Computed values

PET-MAD-S 1.6 (machine-learned potential) gives Hg₄S₂SeTe (#115) a V/N of 29.2 Å³/atom.
r²SCAN gives LuSbO4 (C2/m) an E_form of -2.48 eV atom⁻¹.
In the lab, unstrained GaGeMn (Cu2Sb type, P4/nmm) shows an ordered moment of 1.66 μB (for Mn, M(I) site). LDA+SOC predicts that GaGeMn (#129) (-1.6% uniaxial strain along [100]) has an electronic DOS in a window of about ±0.2 eV centered on the Fermi energy of 0.726 states/eV per atom, a maximum local spin moment of 2.032 μ_B and a maximum on-site orbital magnetic moment (absolute value) of 0.029 μ_B.
rMS-RPBEl predicts that InO₂V (#166) (remark: doubtful: the cells may be in different spin or electronic states, so their differences needn't come from the stated change) has an E_form of -1.65 eV atom⁻¹.
PET-MAD-S 1.6+D3(BJ) (machine-learned potential) gives Mg₈SSeTe₆ (#6) (+1% uniaxial strain along [010]) a V/N of 30.7 Å³/atom.
rVV10 predicts that Mg₃O₆Sn₂Zn (#6) has a V/N of 13.3 Å³/atom.
r²SCAN predicts that Mg4ZnO5 (Immm) (-1% biaxial strain in the (010) plane) has a lattice parameter a of 2.950 angstrom, a lattice constant b of 4.241 angstrom, a cell parameter along the c axis of 14.75 angstrom, a ρ of 4.367 g/cm^3, an average nearest-neighbor distance of 2.079 angstrom and a distance from oxygen to the closest atom in its first coordination shell of 2.065 angstrom.
rVV10 predicts that AuTa₃Zn₂ (#123) has an E_form of 0.01 eV atom⁻¹.
MACE-MPA-0 (machine-learned potential) gives Al₇Sb (#187) an elastic tensor component C44 of 4.92 GPa, a polycrystalline Poisson's ratio ν (Hill average) of 0.426, an aggregate compressional wave velocity VP of 4.796 km s⁻¹, a S-wave velocity of the polycrystalline material of 1.723 km s⁻¹ and a Debye temperature from elastic constants of 221.4 K.
GGA-PBEsol predicts that PtTa (#51) (-1% uniaxial strain along [001]) (remark: without LO-TO splitting) has an ω_max(Γ) of 179 cm⁻¹.
GGA-PBEsol predicts that CuGeIn₂Sr (#107) has an electron-phonon resistivity at 300 K of 13.2 uOhm cm.
HSE predicts that Hf2VW (Fm-3m) has an electronic DOS in a window of about ±0.2 eV centered on the Fermi energy of 0.973 states/eV per atom, a spin polarization ratio near the Fermi energy of 40.89 % and a maximum local spin moment of 2.647 μ_B.